formula & symmetry & system & method & remark & result \\
\hline
loss of one H atom from adsorbed CH$_{3}$NH to the Al/Ir-terminated IrAl(110) surface, leaving CH$_{2}$NH* and H* & - & - & harmonic transition-state theory on r2SCAN+rVV10//rev-vdW-DF2 & the same calculation in rev-vdW-DF2 missed its lab check on barriers & log10(k$_{1}$/s⁻¹), forward step, T = 200 °C 8.2; log10(k$_{1}$/s⁻¹), forward step, T = 300 °C 8.9; log10(k$_{1}$/s⁻¹), forward step, T = 400 °C 9.5; log₁₀(k_−1/s⁻¹), reverse step, per site with θ = 1 for each reacting adsorbate, T = 300 °C 4.8 \\
β-gallium oxide & - & $\mathrm{As_{O}}$, 3-fold Ga-coordinated O site, mean distance 1.91 Å, total magnetic moment 1 μB for q = +2 and 0 μB for q = +1, metastable configuration for q = +1 & r²SCAN & one charge is never the lowest (negative U); such values missed their lab check & reorganisation energy λ for q = +2, starting at the q = +1 equilibrium geometry 0.98 eV; HR factor, q = +2, starting at the q = +1 geometry 29; effective vibrational energy ħΩ of the charge +2 state along the +2/+1 configuration coordinate 27 meV; reorganisation energy λ for q = +1, starting at the q = +2 equilibrium geometry 1.03 eV; HR factor, q = +1, starting at the q = +2 geometry 29; effective vibrational energy ħΩ of the charge +1 state along the +2/+1 configuration coordinate 29 meV \\
cubic BAs & F-43m & Al on B's site, neutral & PBEsol (partly with r2SCAN force constants) + T-matrix and Boltzmann transport & the same calculation in r2SCAN missed its lab check & critical defect concentration for a 10% drop in κ$_{L}$ at room temperature 7e+17 cm^-3; critical defect concentration for a 50% drop in κ$_{L}$ at room temperature 8.2e+18 cm^-3 \\
ordered Hf$_{0.5}$Zr$_{0.5}$O$_{2}$ & Pc & $\mathrm{H_{i}}$-$\mathrm{H_{i}}$ pair, polar orthorhombic phase, Hf and Zr in alternate (001) planes, charge -2, atom: Zr with 2 H at 1.91 to 1.96 Å and 7 O at 2.09 to 2.75 Å, 1.9 Å from the defect & PBEsol ΔSCF on r2SCAN geometries & such values missed their lab check, which had only other elements & ΔBE(Zr 3d) vs. defect-free bulk -0.72 eV \\
wurtzite aluminum nitride & P6$_{3}$mc & $\mathrm{Zn_{i}}$ & DD-RSH-CAM & a lower state may be missing; this method missed its lab check & transition level (+2/0) above E$_{v}$ 4.74 eV; transition level (+2/0) below E$_{c}$ 1.66 eV; acceptor level (0/−1) above E$_{v}$ 6.27 eV; acceptor level (0/−1) below E$_{c}$ 0.13 eV \\
Langmuir–Hinshelwood reaction between MoO$_{2}$Cl$_{2}$* and H* giving MoO$_{2}$Cl* and HCl* on Mo/N-terminated beta-Mo$_{2}$N(001) & - & - & r2SCAN+rVV10//rev-vdW-DF2 & the same calculation in rev-vdW-DF2 missed its lab check; probably too high; only an estimate, as no saddle converged & energy barrier measured from the isolated adsorbed reactants 2.59 eV \\
silver & Fm$\bar{3}$m & freestanding 2.37 nm (111) film, 10-monolayer film, J ∥ [1$\bar{2}$1], 300 K & PBEsol on rescaled r2SCAN geometries & not checked against measurements & ballistic-limit G/W (chemical potential shift Δμ = -0.2 eV) 25.3 G₀/nm; ballistic-limit G/W (chemical potential shift Δμ = -0.1 eV) 25.6 G₀/nm; ballistic-limit G/W (chemical potential shift Δμ = +0.1 eV) 26.1 G₀/nm; ballistic-limit G/W (chemical potential shift Δμ = +0.2 eV) 26.5 G₀/nm \\
H-covered Si(110) with one adatom bound to each topmost Si & - & etch step (*Si)(*SiH)2SiH + H2O(g) + H2O(g) → (*Si)(*SiH)SiH(OH) + *SiH2 + H2O(g) (H2O breaking the Si-Si chain bond, with a second H2O as the proton's relay), 1.25 nm² surface cell & HSE06-D3(BJ)//r2SCAN+rVV10 & r2SCAN+rVV10 missed its lab check on barriers; a lower path may exist & activation energy E$_{a}$ with respect to the adsorbed reactant state 1.95 eV; TS energy relative to isolated reactants 1.47 eV; ΔE‡_rev (adsorbed products → TS) 1.47 eV \\
polycrystalline iridium (fcc) interconnect line with a 0.5 nm insulating liner & - & aspect ratio 2, 295 K, diffuse walls, grain length = line width & r2SCAN + a Boltzmann-Landauer line model & not checked against measurements; some of the line model's inputs missed their lab checks; the comparison may favor copper; the functionals differ widely on the bulk resistivity & R/R_Cu for a Cu reference with 2 nm liner at 10 nm trench width 0.754; R/R_Cu for a Cu reference with 2 nm liner at 20 nm trench width 1.32; R/R_Cu for a Cu reference with 2 nm liner at 50 nm trench width 1.94 \\
pseudomorphic Re on Al(110) & - & 1 monolayer & r2SCAN+rVV10 & - & electronic work function (EWF) 5.12 eV; d$_{min}$(first layer–Al_sub) 2.45 Å; size of the outermost atomic layer's Hirshfeld spin moment, per atom 0.00 μB; surface-layer d-band centre with respect to the Fermi level -0.56 eV \\
O-deficient, Lu-doped monoclinic ZrO$_{2}$ (P21/c), 18.8% of cation sites holding Lu and 4.69% of O sites empty for charge neutrality & - & cell and ions relaxed to zero stress, single Zr$_{26}$Lu$_{6}$O$_{61}$ SQS cell & r²SCAN & not checked against measurements; the polar phase is strongly distorted; the monoclinic phase is strongly distorted & E − E_Pca2_1 -30.7 meV per formula unit \\
a-HfO$_{2}$ dielectric layer contacted on both sides by TaN(001) & - & - & r²SCAN & one small model of the interface & net electron gain of the electrode per interface area, Bader partitioning -1.08 per nm² \\
decomposition of adsorbed Al(CH$_{3}$CH(CH$_{2}$)CH$_{3}$)F to adsorbed AlF and CH$_{3}$CH(CH$_{2}$)CH$_{3}$ on the aluminum-terminated (110) surface of γ-TiAl & - & - & rev-vdW-DF2 & this method puts whole depositions too far uphill & reaction energy at infinite separation of the adsorbed species 0.58 eV \\
amorphous 2:1:3 indium-gallium-zinc oxide & - & O atom (bonded to 1 In, 1 Ga and 1 Zn; 2.65 Å from the defect) at an O vacancy (charge +2; the missing O was bonded to 1 In, 1 Ga and 2 Zn; nearest metals Zn at 2.1 Å, Zn at 2.2 Å, In at 2.4 Å, Ga at 2.5 Å and In at 3.0 Å) & HSE06 on r2SCAN geometries & such values missed their lab check; a learned potential made the glass & ¹⁷O C_Q 6.71 MHz \\
OH⁻ attack on Ge(GeH$_{3}$)$_{2}$(SiH$_{3}$)–H (molecular model of SiGe) in water with rupture of the Ge–H bond & - & 1 M etchant, +3 explicit H2O, direct reaction, no adduct formed & ωB97M-V/C-PCM//B3LYP-D4 & this method missed its lab check; no saddle was found, so a constrained structure stands in for it & G$_{rel}$ of the first TS (Ge-O forming, Ge-H breaking) at 25 °C, referenced to the free reactants 125.6 kJ/mol \\
atomic H coadsorbed with 5.9 preadsorbed CH$_{3}$ per nm² on Ru(0001) & - & surface cell area 1.02 nm² & RPBE//rev-vdW-DF2 & the same calculation in rev-vdW-DF2 missed its lab check on clean surfaces & formation energy relative to H$_{2}$(g) -0.46 eV; change in adsorption energy relative to the clean surface (positive = weaker binding) 0.01 eV \\
gas-phase fragmentation of GeBrI⁺ to I⁺ and neutral GeBr & - & - & ωB97M-V//ωB97X-D3(BJ) & not checked against measurements & dissociation energy D_0 3.67 eV \\
amorphous 1:4:1 indium-gallium-zinc oxide & - & Zn atom (neighbours O at 1.88, 1.99, 2.10, 2.12 and 2.39 Å; H at 1.77 Å; nearest metal Ga at 2.70 Å; 1.77 Å from the defect) at an O vacancy holding two H (charge +1; as two H on metals; the missing O was bonded to 3 Ga and 1 Zn; nearest metals Ga at 1.8 Å, Ga at 2.0 Å, Ga at 2.4 Å, Zn at 2.5 Å and Ga at 3.5 Å) & r²SCAN & a learned potential made the glass; the structure isn't a minimum in HSE06; this form is never the stable one in HSE06 & s-channel spin population in the atom's projector augmented-wave sphere -0.007 electrons; p-orbital spin population in the atom's PAW sphere 0.020 electrons; l = 2 spin population in the atom's PAW augmentation sphere 0.082 electrons \\
HBr* on rutile TiO$_{2}$(110) fluorinated with 5.2 on-top and 5.2 bridging F per nm² & - & not dissociated, surface concentration 0.87E14 cm-2 & HSE06-D3//r2SCAN+rVV10 & not checked against measurements; depends on the slab's thickness; the surface is metastable, as it has a lower form & E$_{ads}$ (negative for stable adsorption) -0.28 eV \\
nitrogen dangling bond with two Si back-bond neighbors near the interface between nitrided SiO$_{2}$ and Si(001) & - & 1.9 Å into the amorphous SiO2 from interface 2, total charge 0, reaction: N-H + H′2 → N-H′ + HH′ & r²SCAN & one path at one site in one model; the same calculation in HSE06 missed its lab check & E$_{a}$ (forward) 3.55 eV; activation energy for the reverse reaction, E$_{a}$,r 3.55 eV; total-energy change from initial to final state 0.00 eV \\
calcium fluoride & Fm$\bar{3}$m & $\mathrm{N_{i}}$ & r²SCAN & the spin is unsure; a lower state may be missing & N local moment for q = +1 (PAW sphere) 1.24 μB; N local moment for q = 0 (PAW sphere) 0.58 μB; N local moment for q = -1 (PAW sphere) 1.18 μB; N local moment for q = -2 (PAW sphere) 0.57 μB \\
a-InGaZnO$_{4}$ (cooling rate 3 K/ps) & - & O atom (bonded to 2 In and 1 Ga at 1.97 to 2.10 Å), sample 3, generated by quenching, no defect introduced & HSE06 on r2SCAN geometries & such values missed their lab check; a learned potential made the glass & ¹⁷O C_Q 4.67 MHz \\
amorphous In-Ga-Zn oxide (In:Ga:Zn = 2:1:1) & - & O atom (bonded to 4 In at 2.11 to 2.28 Å), defect-free, quenched sample 4 & HSE06 on r2SCAN geometries & such values missed their lab check; a learned potential made the glass; the sign means little, as η is near 1 & ¹⁷O C_Q 2.70 MHz \\
clean TiN (100) facet & - & reaction RuCp2 → C10H9Ru* + H* (by C-H scission, with the H going to the surface's N; RuCp2 = bis(cyclopentadienyl)ruthenium) at a full inhibitor layer of butanethiol (bound by BuSH → C4H9S* + ½ H2; 5.6 per nm²), less one molecule per cell,, 1.78 nm² periodic slab, gas held at 10 Pa & transition-state theory on r2SCAN+rVV10 & not checked against measurements; a higher saddle may lie on the way; an unconfirmed saddle; other bonds change too; the product can fall back, so it assumes a further step that takes 1 s; the reference layer relaxed to a lower form; with estimated vibrations & common logarithm of the net per-site reaction rate in s⁻¹ at 150 °C, competition from other reactions ignored -39.9; common logarithm of the net per-site reaction rate in s⁻¹ at 250 °C, competition from other reactions ignored -34.6; common logarithm of the net per-site reaction rate in s⁻¹ at 350 °C, competition from other reactions ignored -31.0 \\
bixbyite indium oxide & Ia$\bar{3}$ & $\mathrm{Ge_{In}}$-$\mathrm{N_{O}}$ pair, charge 0, C1 symmetry, atom: the defect's N, with 1 Ge, 3 In and 1 O as neighbours & r²SCAN & - & ω$_{E}$ (stiffest axis, all other atoms clamped) 663 cm^-1; single-atom vibrational frequency along the axis of intermediate stiffness with all other atoms frozen 531 cm^-1; lowest vibrational wavenumber from the single-atom partial Hessian (all other atoms frozen) 497 cm^-1 \\
model ruthenium native oxide, disordered RuO$_{2}$ on Ru(0001), OH density 3.8 per nm² & - & reaction pyridine → C5H5N* (in which its C bonds to the surface's O), 1.57 nm² supercell & r2SCAN+rVV10 & one patch of a glass that a learned potential made & C-O distance at the transition state (a bond that the reaction forms, shorter of two) 1.53 Å; C-O distance at the transition state (a bond that the reaction forms, longer of two) 2.21 Å; lower limit on the imaginary-mode wavenumber at the TS 165 cm^-1 \\
reaction 2 Co(EtCp)2(g) + 9/2 [Al(N(CH3)2)3]2(g) + 49/2 H2(g) → Co2Al9(s) + 27 CH3NCH2(g) + 28 CH4(g) & - & - & optB88-vdW//rev-vdW-DF2 & this method missed its lab check, putting depositions too far uphill & reaction energy (electronic) 16.97 eV; reaction free energy at 200 °C with each gas at 1 bar -4.09 eV; reaction free energy at 300 °C with each gas at 1 bar -8.57 eV; reaction free energy at 400 °C with each gas at 1 bar -12.93 eV \\
vapor-phase elimination of atomic Cl from GeCl$_{3}$(NCO) to give GeCl$_{2}$(NCO) & - & - & ωB97M-V//ωB97X-D3(BJ) & not checked against measurements & bond dissociation energy at 0 K 3.85 eV \\
corundum (alumina) & - & $\mathrm{N_{O}}$-$\mathrm{N_{O}}$ pair, charge +1, spin 1/2, about C1 symmetry, nucleus: N with 1 N at 1.42 Å and 3 Al at 1.93 to 2.05 Å, part of the defect and with the most spin & PBEsol on HSE06 geometries & - & isotropic ¹⁴N hfcc 12.7 MHz; axial part b of the ¹⁴N hyperfine interaction (A∥ = a$_{iso}$ + 2b) 25.4 MHz; e²Qq/h (¹⁴N) -4.78 MHz; spin density integrated over the atom's Voronoi cell 0.490 electrons \\
aqueous conversion of [MoCl2(OH)4]²⁻ (octahedral, triplet) to [MoOCl2(OH)2]²⁻ (trigonal bipyramidal, triplet) & - & reaction balanced with liquid water & LC-ωPBE-D3(BJ)/SMD//B3LYP-D4 with no outer waters & not checked against measurements & standard-state Gibbs free energy change (25 °C) 15.5 kJ/mol \\
La/Ta co-doped tetragonal ZrO$_{2}$ (P42/nmc) with 12.5% La and 12.5% Ta on the cation sites & - & cell and ions relaxed to zero stress, single Zr$_{24}$La$_{4}$Ta$_{4}$O$_{64}$ SQS cell & r²SCAN & the same calculation in r2SCAN+rVV10 missed its lab check; the polar phase is strongly distorted & E − E_Pca2_1 -27.2 meV per formula unit \\
lone chromium atom on a free-standing one-layer 1T-ZrS$_{2}$ membrane with two S vacancies, one in each face and as near each other as possible & - & - & RPBE on r2SCAN+rVV10 geometries & not checked against measurements; the empty opening is metastable & barrier to cross the sheet from its landing position 1.15 eV \\